Computed values

r2SCAN run on Zr₃Ti₂In₃ in P6₃/mcm, hexagonal finished: quadrupole coupling size (Ti) = 18.3 MHz, highest NQR line (Ti) = 3.91 MHz, field gradient Vzz (In) = 10.4 ×10²¹ V/m², field gradient's asymmetry (In) = 0.00, quadrupole coupling size (In) = 195 MHz, highest NQR line (In) = 32.5 MHz
r2SCAN run on PrPdZn in P-62m, hexagonal finished: elastic constant (C11) = 113 GPa, elastic constant (C12) = 63.1 GPa, elastic constant (C13) = 73.6 GPa, elastic constant (C33) = 119 GPa, elastic constant (C44) = 35.1 GPa